ordered HfTaSeTe₀.₅S₂.₅ (Cm) by r2SCAN+rVV10 => density of states within about 0.4 eV of the Fermi level 0.373 states/eV per atom, energy of mixing from HfTaSeTe3 and HfTaSeS3 in the Pm structure 15.57 meV/atom
ordered Zr₂.₅Ti₀.₅Ir (P-4m2) by r2SCAN meta-GGA => density of states within about 0.4 eV of the Fermi level 1.155 states/eV per atom
L12 ScAl3 (Pm-3m), neutral Sc vacancy, 32-atom cell by rSCAN => density of states within about 0.4 eV of the Fermi level 0.324 states/eV per atom
MoRu₆Co₃ (P3m1), Au(Ru) center (site 4 of 6), x_Au = 4.17% by rVV10 => density of states within about 0.4 eV of the Fermi level 1.086 states/eV per atom, spin polarisation near the Fermi level -7.42 %, net spin moment of the cell 13.68 μB, largest spin moment on one atom 1.359 μB